First-principles data

According to at 532 nm, r2SCAN carried to HSE06's gap by Miller's rule, LiTeF5 in I4 (wavelength: 532) has a largest phase-matchable effective SHG coefficient at 532 nm of 0.04 pm/V, a NLO FOM d²/n³ (phase-matched, 532 nm) of 0.00 pm²/V², a powder SHG coefficient at 532 nm of 0.31 pm/V and a d_max at 532 nm for E(2ω) ∥ E(ω) of 0.75 pm/V.